Calculated properties

Crystal & Symmetry & Functional & N(E_F) [per eV per atom] \\
\hline
rhombohedral Pt3CuAs8 & #148 & r²SCAN & 0.31 \\
orthorhombic Y2SnAs & #63 & r2SCAN+rVV10 & 0.35 \\
orthorhombic Ba2Au5Al5 & #38 & r²SCAN & 0.31 \\
triclinic AgTe2Se4 & #2 & r2SCAN+rVV10 & 0.38 \\
orthorhombic YAuAl & #62 & r²SCAN & 0.51 \\
trigonal SiTe & #164 & r2SCAN+rVV10 & 0.072 \\
cubic YAg2Al & #225 & r²SCAN & 0.34 \\
La2Pt6SnSi & Pmmn & r²SCAN & 0.53 \\
monoclinic ScPd8Ag2 & #12 & r²SCAN & 0.68 \\
tetragonal Ba3Ta4MoO15 & #127 & r2SCAN+U & 0.025 \\
AuGa4Se7 & Pmn21 & r2SCAN+rVV10 & 0.37 \\
Y12Co5In & Immm & r²SCAN & 0.68 \\
tetragonal TaIr4Al5 & #123 & r²SCAN & 0.17 \\
orthorhombic ZrTa3Co2 & #42 & r²SCAN & 0.87 \\
VFe6Rh & P4/mmm & r²SCAN & 0.40 \\
Ca3PdZn3 & C2/m & r²SCAN & 0.54 \\
monoclinic Co2Ni4Pt3 & #12 & r²SCAN & 0.80 \\
tetragonal La2Ni3IrSb4 & #115 & r²SCAN & 0.51 \\
PtAu14Zn & Amm2 & r²SCAN & 0.21 \\
tetragonal TaCoIr2 & #123 & r²SCAN & 0.47 \\
orthorhombic Sr4Pd5ZnP6 & #71 & r²SCAN & 0.27 \\
monoclinic Sr8Ga2O & #12 & r2SCAN+rVV10 & 0.49 \\
AgSn & Cmcm & r²SCAN & 0.35 \\
V10Si6N & P-31m & r²SCAN & 0.67 \\
orthorhombic Y2ZrCo & #62 & r²SCAN & 1.08 \\
hexagonal Li2PtSi3 & #194 & r²SCAN & 0.034 \\
orthorhombic Ir2PtZn8 & #65 & r²SCAN & 0.39 \\
monoclinic Y2NiGe2 & #12 & r²SCAN & 0.49 \\
Hf3Ni2CuZn3 & P-62m & r²SCAN & 0.63 \\
tetragonal V4FeRu & #123 & r²SCAN & 0.72 \\
tetragonal Mg4IrPd3 & #123 & r²SCAN & 0.24 \\
hexagonal MgHf2Cu6 & #191 & r²SCAN & 0.57 \\